First-principles data

formula & system & method & remark & ΔE$_{rxn}$ of O vacancy filling (½N$_2$ reference, charge 0 → -1, E$_F$ = E$_C$, negative when favored) [eV] & ΔE$_{rxn}$ of O vacancy filling (½N$_2$ reference, charge +2 → -1, E$_F$ = E$_C$, negative when favored) [eV] \\
\hline
substitutional N at the O site in low-density amorphous InGaZnO$_4$ (ρ = 5.53 g/cm³) & at an O site originally bonded to Ga at 1.81 Å, Ga at 1.90 Å, In at 2.14 Å & HISS & a learned potential made the glass; not checked against measurements, and a related check on crystals missed; one site in one model & 0.19 & -0.02 \\